First-principles data

CrMn5Co2 (I4/mmm) | r²SCAN | L*: 78 | CIELAB a*: 0.00 | color parameter b*: -2 | CIELAB chroma C*: 2
WYN<sub>3</sub> (C2/c) | r²SCAN | computed volume deformation potential of the minimum direct band gap: -3.61 eV | modulus of hydrostatic compression: 58.4 GPa
AlMnTi (Amm2) | r²SCAN | bulk modulus: 97 GPa
GdLiCl<sub>4</sub> (I4<sub>1</sub>/a) | r²SCAN | bulk modulus: 42 GPa